| Formula | Symmetry | Case | Functional | Remark | Result |
|---|---|---|---|---|---|
| CoPt2Cu5 | I4/mmm | - | EAM (force field) | - | arithmetic mean of the Voigt and Reuss shear moduli 33.22 GPa; isotropic Young's modulus in the Voigt–Reuss–Hill (VRH) scheme 92.94 GPa; C11 252.1 GPa; C12 60.38 GPa; C13 152.4 GPa; C33 152.8 GPa |
| SrPbF6 | R-3 | - | PET-MAD-S 1.6 (machine-learned potential) | - | arithmetic mean of the Voigt and Reuss shear moduli 20.40 GPa; isotropic Young's modulus in the Voigt–Reuss–Hill (VRH) scheme 53.73 GPa; C11 83.15 GPa; C12 34.70 GPa; C13 20.23 GPa; C33 127.1 GPa |
| Mg3CdHf4Ni6 | Pm | - | PET-OMat-S (machine-learned potential) | - | arithmetic mean of the Voigt and Reuss shear moduli 41.06 GPa; isotropic Young's modulus in the Voigt–Reuss–Hill (VRH) scheme 109.3 GPa; Poisson's ratio (Hill) 0.331; longitudinal sound velocity vl (polycrystalline) 4.273 km/s; isotropic aggregate VS 2.148 km/s; Debye temperature from elastic constants 280.7 K |
| CdHgZn4Se6 | P3m1 | - | PET-OMAD-S+D3(BJ) (machine-learned potential) | - | arithmetic mean of the Voigt and Reuss shear moduli 21.15 GPa; isotropic Young's modulus in the Voigt–Reuss–Hill (VRH) scheme 56.99 GPa; C11 87.90 GPa; C12 48.85 GPa; C13 42.52 GPa; C33 118.9 GPa |
| Ti6CrOsRu4 | Immm | - | PET-OMat-S (machine-learned potential) | - | arithmetic mean of the Voigt and Reuss shear moduli 91.46 GPa; isotropic Young's modulus in the Voigt–Reuss–Hill (VRH) scheme 237.9 GPa; Poisson's ratio (Hill) 0.301; longitudinal sound velocity vl (polycrystalline) 6.009 km/s; isotropic aggregate VS 3.209 km/s; Debye temperature from elastic constants 437.2 K |
| BeNa2GeO4 | I-4 | at the lattice parameters of BeAg2GeO4 | SevenNet-0 (machine-learned potential) | - | arithmetic mean of the Voigt and Reuss shear moduli 40.24 GPa; isotropic Young's modulus in the Voigt–Reuss–Hill (VRH) scheme 101.4 GPa; C11 135.8 GPa; C12 36.36 GPa; C13 54.52 GPa; C33 81.17 GPa |
| lithium aluminum diselenide | Aem2 | - | PET-MAD-S 1.6 (machine-learned potential) | - | arithmetic mean of the Voigt and Reuss shear moduli 19.26 GPa; isotropic Young's modulus in the Voigt–Reuss–Hill (VRH) scheme 49.20 GPa; largest normal-mode wavenumber at the simulation cell's Brillouin-zone center 432.6 cm^-1; E − E(I-42d ordering) 51.20 meV atom⁻¹; Poisson's ratio (Hill) 0.277; longitudinal sound velocity vl (polycrystalline) 4.280 km/s |
| YS2 | C2/m | on the lattice of LuS2 | DFT (PBEsol) | - | arithmetic mean of the Voigt and Reuss shear moduli 32.04 GPa; isotropic Young's modulus in the Voigt–Reuss–Hill (VRH) scheme 86.44 GPa; Poisson's ratio (Hill) 0.349; longitudinal sound velocity vl (polycrystalline) 5.832 km/s; isotropic aggregate VS 2.811 km/s |
| LiLuNiSn | F-43m | - | PET-OMat-S (machine-learned potential) | - | arithmetic mean of the Voigt and Reuss shear moduli 59.39 GPa; isotropic Young's modulus in the Voigt–Reuss–Hill (VRH) scheme 144.9 GPa; C11 150.1 GPa; C12 54.42 GPa; C44 68.61 GPa; Poisson's ratio (Hill) 0.220 |
| Pt4Cu3Al | I4/mmm | - | MACE-MPA-0 (machine-learned potential) | - | arithmetic mean of the Voigt and Reuss shear moduli 67.21 GPa; isotropic Young's modulus in the Voigt–Reuss–Hill (VRH) scheme 179.9 GPa; C11 263.2 GPa; C12 137.7 GPa; C13 166.5 GPa; C33 209.1 GPa |
| Cr6RuPd | Pm-3 | - | MACE-MPA-0 (machine-learned potential) | - | arithmetic mean of the Voigt and Reuss shear moduli 66.88 GPa; isotropic Young's modulus in the Voigt–Reuss–Hill (VRH) scheme 176.5 GPa; C11 278.0 GPa; C12 105.0 GPa; C44 56.26 GPa; Poisson's ratio (Hill) 0.319 |
| Fe2Co2In | R-3m | - | DFT (PBEsol) | - | arithmetic mean of the Voigt and Reuss shear moduli 65.37 GPa; isotropic Young's modulus in the Voigt–Reuss–Hill (VRH) scheme 174.5 GPa; C11 311.6 GPa; C12 122.5 GPa; C13 112.1 GPa; C33 271.6 GPa |
| NiCu6In | P-6m2 | - | PET-OMat-S (machine-learned potential) | - | arithmetic mean of the Voigt and Reuss shear moduli 38.53 GPa; isotropic Young's modulus in the Voigt–Reuss–Hill (VRH) scheme 105.6 GPa; C11 186.2 GPa; C12 126.4 GPa; C13 93.05 GPa; C33 231.0 GPa |
| MoPdSi | Pnma | - | MACE-MPA-0 (machine-learned potential) | doubtful: it relaxed to a cell whose proportions differ from the given one's by over 8% | arithmetic mean of the Voigt and Reuss shear moduli 83.53 GPa; isotropic Young's modulus in the Voigt–Reuss–Hill (VRH) scheme 224.1 GPa; Poisson's ratio (Hill) 0.341; longitudinal sound velocity vl (polycrystalline) 6.142 km/s; isotropic aggregate VS 3.015 km/s; Debye temperature from elastic constants 419.4 K |
| C20H10I8O4 | P-1 | - | SevenNet-l3i5+D3(BJ) (machine-learned potential) | - | arithmetic mean of the Voigt and Reuss shear moduli 4.66 GPa; isotropic Young's modulus in the Voigt–Reuss–Hill (VRH) scheme 12.43 GPa; Poisson's ratio (Hill) 0.335; longitudinal sound velocity vl (polycrystalline) 2.397 km/s; isotropic aggregate VS 1.194 km/s; Debye temperature from elastic constants 158.0 K |
| TiNbRh6In4 | Cmmm | - | PET-MAD-S 1.6 (machine-learned potential) | doubtful: it relaxed to a cell whose proportions differ from the given one's by over 8% | arithmetic mean of the Voigt and Reuss shear moduli 39.38 GPa; isotropic Young's modulus in the Voigt–Reuss–Hill (VRH) scheme 108.7 GPa; Poisson's ratio (Hill) 0.380; longitudinal sound velocity vl (polycrystalline) 4.430 km/s; isotropic aggregate VS 1.949 km/s; Debye temperature from elastic constants 258.6 K |
| trilithium vanadate | C2/m | at the lattice parameters of Li3NbO4 | MACE-MPA-0+D3(BJ) (machine-learned potential) | - | arithmetic mean of the Voigt and Reuss shear moduli 48.94 GPa; isotropic Young's modulus in the Voigt–Reuss–Hill (VRH) scheme 118.5 GPa; Poisson's ratio (Hill) 0.211; longitudinal sound velocity vl (polycrystalline) 6.664 km/s; isotropic aggregate VS 4.034 km/s; Debye temperature from elastic constants 629.7 K |
| delafossite AgInO2 | R-3m | - | DFT-LDA | - | arithmetic mean of the Voigt and Reuss shear moduli 28.68 GPa; isotropic Young's modulus in the Voigt–Reuss–Hill (VRH) scheme 80.39 GPa; C11 183.4 GPa; C12 80.40 GPa; C13 101.9 GPa |
| NaNCO | Cmcm | on the lattice of AgNCO | rVV10 | - | arithmetic mean of the Voigt and Reuss shear moduli 12.61 GPa; isotropic Young's modulus in the Voigt–Reuss–Hill (VRH) scheme 31.21 GPa; Poisson's ratio (Hill) 0.238 |
| TaAu5 | Cmmm | - | MACE-MPA-0 (machine-learned potential) | doubtful: it relaxed to a cell whose proportions differ from the given one's by over 8% | arithmetic mean of the Voigt and Reuss shear moduli 27.81 GPa; isotropic Young's modulus in the Voigt–Reuss–Hill (VRH) scheme 78.60 GPa; Poisson's ratio (Hill) 0.413; longitudinal sound velocity vl (polycrystalline) 3.232 km/s; isotropic aggregate VS 1.244 km/s; Debye temperature from elastic constants 160.4 K |
| Hg5S3Se2 | Cm | - | Stillinger-Weber (force field) | - | arithmetic mean of the Voigt and Reuss shear moduli 21.82 GPa; isotropic Young's modulus in the Voigt–Reuss–Hill (VRH) scheme 58.51 GPa; Poisson's ratio (Hill) 0.341; longitudinal sound velocity vl (polycrystalline) 3.370 km/s; isotropic aggregate VS 1.657 km/s; Debye temperature from elastic constants 186.4 K |
| CdGaAlSe2TeS | P1 | - | PET-OMAD-S+D3(BJ) (machine-learned potential) | - | arithmetic mean of the Voigt and Reuss shear moduli 20.63 GPa; isotropic Young's modulus in the Voigt–Reuss–Hill (VRH) scheme 52.86 GPa; Poisson's ratio (Hill) 0.281; longitudinal sound velocity vl (polycrystalline) 3.671 km/s; isotropic aggregate VS 2.024 km/s; Debye temperature from elastic constants 230.2 K |
| Rb2NaMnH6 | P-3m1 | - | SevenNet-0 (machine-learned potential) | - | arithmetic mean of the Voigt and Reuss shear moduli 6.99 GPa; isotropic Young's modulus in the Voigt–Reuss–Hill (VRH) scheme 16.90 GPa; C11 22.06 GPa; C12 6.16 GPa; C13 3.14 GPa; C33 18.70 GPa |
| H4MnP3NS6 | R3 | - | PET-OMat-S (machine-learned potential) | - | arithmetic mean of the Voigt and Reuss shear moduli 10.74 GPa; isotropic Young's modulus in the Voigt–Reuss–Hill (VRH) scheme 27.05 GPa; C11 54.11 GPa; C12 9.87 GPa; C13 9.05 GPa; C33 20.98 GPa |